Nb2Rh9Zn (P4/mmm)
functional: LDA
remark: doubtful: it includes the strain energy of another functional's geometry
ΔEf: -0.4 eV atom⁻¹

YCo2Ga2 (I4/mmm)
functional: MACE-MPA-0 (machine-learned potential)
ΔEf: -0.4 eV atom⁻¹

monoclinic Rb2AuCuTe2 (C2/m, No. 12)
functional: LDA
remark: doubtful: it includes the strain energy of another functional's geometry
ΔEf: -0.5 eV atom⁻¹

orthorhombic Ba2Mg5Ag5 (Pmmm, No. 47)
functional: BEEF-vdW
ΔEf: -0.2 eV atom⁻¹